First-principles data

| compound | space group | case | theory | remark | result | measured |
|---|---|---|---|---|---|---|
| B<sub>6</sub>N<sub>5</sub>P | Cm | (010)-plane biaxial strain: -1% | r2SCAN+D3(BJ)-ATM | - | hole effective mass (harmonic mean over directions) 0.336 m_e; energy relative to the unstrained structure 3.716 meV/atom; average in-plane normal stress (+ tensile, − compressive) -8.951 GPa | - |
| Sn<sub>4</sub>ZrSe<sub>10</sub> | P-3m1 | - | optB88-vdW | - | hole effective mass (harmonic mean over directions) 0.499 m_e | - |
| HgZn<sub>5</sub>Te<sub>6</sub> | Cm | (100)-plane biaxial strain: -1% | DFT-r2SCAN | - | hole effective mass (harmonic mean over directions) 0.211 m_e; energy relative to the unstrained structure 1.980 meV/atom; average in-plane normal stress (+ tensile, − compressive) -1.035 GPa | - |
| HfZrS4 | P-3m1 | -2.4% uniaxial strain along [1-100] | DFT (LDA) | - | hole effective mass (harmonic mean over directions) 0.537 m_e | - |
| GeSiN<sub>2</sub>O | P2<sub>1</sub> | (001)-plane biaxial strain: +1.2% | DFT-PBEsol | doubtful | hole effective mass (harmonic mean over directions) 5.898 m_e | - |
| CdMg<sub>4</sub>O<sub>5</sub> | Cm | - | DFT-PBEsol | doubtful | hole effective mass (harmonic mean over directions) 2.268 m_e | - |
| Sc3In3AlN7 | Cm | +3% biaxial strain in the (001) plane, other dimensions held | DFT-PBEsol | - | hole effective mass (harmonic mean over directions) 0.770 m_e; energy relative to the unstrained structure 28.15 meV/atom; average in-plane normal stress (+ tensile, − compressive) 12.64 GPa | - |
| Ga7P6As | Imm2 | - | DFT-PBE | - | hole effective mass (harmonic mean over directions) 0.197 m_e | - |
| HfGeSi<sub>2</sub>O<sub>8</sub> | P3m1 | - | DFT-PBE | - | hole effective mass (harmonic mean over directions) 1.783 m_e | - |
| NaInTe<sub>2</sub> | I4/mcm | 1 GPa | TASK | - | hole effective mass (harmonic mean over directions) 0.541 m_e | - |
| RbScO<sub>2</sub> | P6<sub>3</sub>/mmc | (0001)-plane biaxial strain: -4.5% | DFT-PBE | - | hole effective mass (harmonic mean over directions) 1.211 m_e; energy relative to the unstrained structure 54.49 meV/atom; average in-plane normal stress (+ tensile, − compressive) -13.74 GPa | - |
| NaLiAsPN4 | I-4 | +1.5% uniaxial strain along [001] | DFT-PBEsol | doubtful | hole effective mass (harmonic mean over directions) 1.429 m_e | - |
| La<sub>2</sub>YScO<sub>6</sub> | Amm2 | 15 GPa | DFT (LDA) | doubtful | hole effective mass (harmonic mean over directions) 1.176 m_e | - |
| HfO2 | Pca21 | +4.5% shear strain between [100] and [010] | DFT-PBE | - | hole effective mass (harmonic mean over directions) 1.681 m_e | - |
| HfNiSi | F-43m | -3% biaxial strain in the (001) plane | DFT (LDA) | - | hole effective mass (harmonic mean over directions) 0.672 m_e | - |
| Li<sub>4</sub>AsH | I4<sub>1</sub>/a | [001] axis strained uniaxially by -1.5% | PW91 | - | hole effective mass (harmonic mean over directions) 1.042 m_e | - |
| YF<sub>3</sub> | Fm-3m | lattice parameters set to BiF<sub>3</sub> values | DFT-PBE | - | hole effective mass (harmonic mean over directions) 2.815 m_e | - |
| HfZr<sub>3</sub>O<sub>8</sub> | Pm | (001)-plane biaxial strain: -1.2% | DFT-PBEsol | - | hole effective mass (harmonic mean over directions) 2.042 m_e; energy relative to the unstrained structure 3.128 meV/atom; average in-plane normal stress (+ tensile, − compressive) -3.450 GPa | - |
| Ga2B3N4As | Imm2 | - | DFT-r2SCAN | doubtful | hole effective mass (harmonic mean over directions) 0.337 m_e | - |
| Li<sub>2</sub>GeTeO<sub>6</sub> | R3 | (11-20)-plane biaxial strain: -1.5% | GLLB-SC | doubtful | hole effective mass (harmonic mean over directions) 2.253 m_e | - |
| W3MoSe8 | P-6m2 | at 2 GPa | PBE+D3(BJ) | - | hole effective mass (harmonic mean over directions) 0.815 m_e | - |
| LiBS2 | P3m1 | +2% uniaxial strain along [0001], other dimensions held | DFT-r2SCAN | doubtful | hole effective mass (harmonic mean over directions) 0.889 m_e | - |
| NaAgClBr | R3m | - | RPBE | - | hole effective mass (harmonic mean over directions) 1.452 m_e; arithmetic mean of the Voigt and Reuss shear moduli 4.45 GPa; Young's modulus (Voigt–Reuss–Hill average) 12.52 GPa; c<sub>11</sub> 30.59 GPa; c<sub>12</sub> 19.58 GPa | - |
| AuBiSbCl | R3m | 1 GPa | SCAN | doubtful | hole effective mass (harmonic mean over directions) 0.511 m_e | - |
| Ba<sub>4</sub>SnZr<sub>5</sub>O<sub>15</sub> | Cmmm | - | r2SCAN+rVV10 | - | hole effective mass (harmonic mean over directions) 0.877 m_e | - |
| Ba<sub>2</sub>PbTiO<sub>6</sub> | Fm-3m | - | r2SCAN+rVV10 | doubtful | hole effective mass (harmonic mean over directions) 1.212 m_e | - |
| CrAlO<sub>2</sub>Cl<sub>2</sub> | Pmm2 | - | rev-vdW-DF2 | doubtful | hole effective mass (harmonic mean over directions) 1.029 m_e | - |
| Al<sub>2</sub>Te<sub>3</sub> | R3 | +4.5% shear, axes [1-100] and [0001] | DFT (LDA) | - | hole effective mass (harmonic mean over directions) 0.430 m_e; energy relative to the unstrained structure 2.568 meV/atom; σ<sub>shear</sub> 0.599 GPa | - |
| GaAlP<sub>2</sub> | P-4m2 | lattice parameters set to InAlP<sub>2</sub> values | MS2 | - | hole effective mass (harmonic mean over directions) 0.277 m_e | - |
| ScGe<sub>2</sub>TaO<sub>6</sub> | Amm2 | - | DFT-PBE | - | hole effective mass (harmonic mean over directions) 0.842 m_e | - |
| SnSe | Cmcm | -0.5% uniaxial strain along [100] | DFT-r2SCAN | - | hole effective mass (harmonic mean over directions) 0.141 m_e | unstrained SnSe (orthorhombic, distorted NaCl, Pnma): hole mass = 0.15 m_e |
| Al<sub>2</sub>BiBr | Cm | - | PBE+D3(BJ) | doubtful: the gap is so narrow that the bands may be inverted | hole effective mass (harmonic mean over directions) 0.413 m_e | - |